Simulation summary

[LAK] FrPbF₃ in R3c, neutral F vacancy (V_{F}), supercell of 30 atoms: cell spin magnetic moment = 1 Bohr magnetons, largest single-site spin moment (m_max) = 0.223 Bohr magnetons
[mTASK] fluorite CaF₂, substitutional Nb on the Ca site (Nb_{Ca}), doped with 7.69% niobium (remark: doubtful: a missing or small moment may come from starting with too little spin, or none): cell spin magnetic moment = 1 Bohr magnetons, largest single-site spin moment (m_max) = 0.819 Bohr magnetons
[PBEsol+SOC] ZrMo₂O₈ in P3̄m1, substitutional Zn on the Mo site (Zn_{Mo}), doped with 25% zinc: cell spin magnetic moment = 4.001 Bohr magnetons, largest single-site spin moment (m_max) = 1.374 Bohr magnetons, max. abs. orbital moment on a single atom = 0.017 Bohr magnetons
[PBEsol] Sn6SiO8 in I-4m2, Re substituting for Sn, 1 in 12: cell spin magnetic moment = 0.998 Bohr magnetons, largest single-site spin moment (m_max) = 0.794 Bohr magnetons
[Hartree-Fock] Ca2Ga2O5 in Ima2, Co substituting for Ga (4-fold site), 12.5% Co: cell spin magnetic moment = 4 Bohr magnetons, largest single-site spin moment (m_max) = 3.544 Bohr magnetons
[r2SCAN] stannite Cu₂HgSnSe₄ in I4̄2m, substitutional Cr on the Cu site (Cr_{Cu}), 1-in-8 replacement (remark: doubtful: the moment doesn't fit the electron count, so bands are partly filled on this k-mesh): cell spin magnetic moment = 4.63 Bohr magnetons, largest single-site spin moment (m_max) = 3.848 Bohr magnetons
[PBEsol] tetragonal SrTiO₃ in I4/mcm, substitutional Na on the Ti site (Na_{Ti}), 1-in-8 replacement (remark: doubtful: the moment doesn't fit the electron count, so bands are partly filled on this k-mesh): cell spin magnetic moment = 1.45 Bohr magnetons, largest single-site spin moment (m_max) = 0.202 Bohr magnetons
[r2SCAN] In₇GaAs₅Sb₃ in R3m, neutral As self-interstitial (Asᵢ), supercell of 48 atoms (remark: doubtful): cell spin magnetic moment = 0.111 Bohr magnetons, largest single-site spin moment (m_max) = 0.035 Bohr magnetons